Computed values

ZrCl3 (P63/mcm), under +1.6% of biaxial strain in the (0001) plane by optB88-vdW (remark: doubtful: the k-points may have missed a band edge, or a crossing of bands) => average DOS within approximately ±0.4 eV of the Fermi level 0.494 states/eV per atom
AuGaTe2 (P3m1, #156) by PET-MAD-S 1.6 (machine-learned potential) => volume 31 Å3/atom
FeNiSi4 (R-3m) by PBE => volume 13 Å3/atom
Fe2O3 (R-3c), (0001) surface, 6.6 Å film by LDA => average DOS within approximately ±0.2 eV of the Fermi level 0.999 states/eV per atom, spin polarization ratio near the Fermi energy -67.60 %, max. atomic spin moment ms 3.352 Bohr magnetons
FePtNi (Cm, #8), neutral antisite platinum on the iron sublattice (Pt_{Fe}) (next to 3 Fe, 6 Ni and 3 Pt), 36-atom cell, from the pure elements by r²SCAN (remark: doubtful: it includes the strain energy of another functional's geometry) => energy of formation -0.1 eV
Bi4Sb4Te11Se (Pm, #6) by r2SCAN+D3(BJ) (remark: doubtful: it includes the strain energy of another functional's geometry) => formation energy from the elements -0.2 eV/atom
NiFe (P-6m2, #187), (11-20) face, 7.4 Å film by PBE => magnetization M 1.7 μB per atom
Sn2SSe (Amm2, #38), isolated sheet, 1 layer by rev-vdW-DF2 (remark: doubtful) => E_vac − E_CBM 3.4 eV